First-principles data

HfSeS on WSe2; r²SCAN+rVV10 with HSE06 band edges (remark: this method failed a lab check: barrier for holes); valence-band offset (bottom layer minus the top layer) 0.886 eV
P63/mmc Ti3Al(10-10) on Fm-3m ScN(100); r²SCAN+rVV10; shortest film–substrate distance 1.99 Å; interface dipole potential 0.48 eV
cubic Si(110)/tetragonal AlInP2(100) [zincblende (110)] heterostructure, lattice match 3; HSE06 (remark: not checked against measurements); valence-band offset (film minus the substrate) 0.44 eV; conduction-band offset (film minus the substrate) -0.62 eV
Fm-3m LaBi(100) on R-3c AlF3(10-14); r²SCAN+rVV10 (remark: this method failed a lab check: work of separation); W_sep 0.72 J m-2
RuAl(110) on TiSi(110) (FeB structure); r²SCAN+rVV10; interfacial separation 1.83 Å
TiN(001) on a rock salt-structured MgO(110) substrate; r²SCAN+rVV10 with HSE06 band edges; electron Schottky barrier 2.39 eV
orthorhombic BiInO3(100) contacted by monoclinic NbAs2(20-1); r²SCAN+rVV10 with HSE06 band edges (remark: this method failed a lab check: a barrier's change between two metals on one substrate); hole Schottky barrier 2.15 eV
cubic Mo(110)/orthorhombic SrBi2Ta2O9(100) junction; r²SCAN+rVV10 (remark: this method failed a lab check: work of separation); W_sep 3.35 J m-2
tetragonal Zr3GeO8(101)/orthorhombic BiTaO4(010) junction; r²SCAN+rVV10; W_sep 1.26 J m-2; shortest film–substrate distance 2.07 Å; interface dipole potential 0.79 eV
VRh on AlSb(001); r²SCAN; energy per unit interface area 0.05 J m-2
Si(110)–Ag3Sn interface; r²SCAN with HSE06 band edges (remark: this method failed its lab check); electron Schottky barrier 0.67 eV; hole Schottky barrier 0.45 eV
Imma BaAg2(011) on F-43m CdS(110); r²SCAN+rVV10 (remark: this method failed a lab check: work of separation); W_sep 1.10 J m-2
orthorhombic OsSb2(010)/cubic InP(110) heterostructure; r²SCAN+rVV10 with HSE06 band edges; valence-band offset (film minus the substrate) 0.14 eV; conduction-band offset (film minus the substrate) -0.36 eV
phosphorene monolayer contacted by AuIn2(111); r²SCAN+rVV10 with HSE06 band edges (remark: this method failed a lab check: a barrier's change between two contacts, against spectra); electron Schottky barrier 0.343 eV; hole Schottky barrier 1.174 eV
Sn(100) on HfSiO4(100) (zircon structure); r²SCAN+rVV10 (remark: this method failed a lab check: a work of adhesion's change between two substrates); W_sep 0.70 J m-2; adhesion energy Wad (capped at twice the metal's surface energy) 0.70 J m-2; wetting angle 80 °
trigonal InSiTe3(0001) contacted by tetragonal TiAl3(101); r²SCAN+rVV10 with HSE06 band edges (remark: this method failed a lab check: a barrier's change between two metals on one substrate); electron Schottky barrier 0.03 eV; hole Schottky barrier 0.84 eV